Calculated properties

* RhCuAl4 (I422): GGA-PBE (remark: doubtful: the k-mesh, or the interpolation on it, may be too coarse) density of states within about 0.2 eV of the Fermi energy 0.374 states/eV per atom
* GdRuSn (#62): PBE+U a-axis lattice constant 7.480 Å, lattice parameter b 4.800 Å, lattice parameter c 7.420 Å
* niobium(IV) oxide (NbO₂) (#12), using the VO₂ cell parameters: r²SCAN density of states within about 0.4 eV of the Fermi energy 0.118 states/eV per atom
* ordered Ta₀.₅Nb₀.₅MoCo₆ (#187): PET-OMat-S (machine-learned potential) G_VRH 114.8 GPa, VRH-averaged elastic modulus E 294.8 GPa, elastic stiffness c11 394.4 GPa, elastic stiffness c12 173.0 GPa, elastic stiffness c13 122.2 GPa, elastic stiffness c33 420.3 GPa
* YSi₂NbO₈ (#119): GGA-PBE (remark: doubtful) m_e* 2.35 m_0
* CrMoO₆ (#123): GGA-PBEsol E_form -1.60 eV/atom
* ordered NiGe₀.₅Si₀.₅ (#11), at 8 GPa: LDA calculated electronic band gap 0.00 eV
* GeBi₂Se₂Te₂, isolated sheet: GGA-PBEsol a-axis lattice constant 4.151 Å, average nearest-neighbour interatomic distance 2.911 Å, vertical height h between the lowest and highest atoms 10.71 Å
* W₃GaC (#221): GGA-PBEsol lowest zone-centre optic mode frequency (negative when imaginary) 65.56 cm-1
* InGa4P5 (R3m): PET-OMat-S (machine-learned potential) lowest zone-centre optic mode frequency (negative when imaginary) 46.85 cm-1
* AlAu (#166): LDA (remark: without LO-TO splitting) highest phonon wavenumber at q = 0 (without LO–TO splitting) 279 cm-1
* ScIn₂AlO₆ (#146): GGA-PBEsol E_form -2.48 eV/atom